| Formula | Space group | Theory | Result |
|---|---|---|---|
| Cs2KMnCl6 | I4/mmm, tetragonal | r2SCAN+U+rVV10 | mean Bader basin volume V_Bader of Cs 39.2 Å3; mean Bader basin volume V_Bader of K 18.7 Å3; mean Bader basin volume V_Bader of Mn 9.3 Å3; mean Bader basin volume V_Bader of Cl 32.4 Å3 |
| IrSbSe | Pca21, orthorhombic | r2SCAN | mean Bader basin volume V_Bader of Ir 20.0 Å3; mean Bader basin volume V_Bader of Sb 19.9 Å3; mean Bader basin volume V_Bader of Se 20.6 Å3 |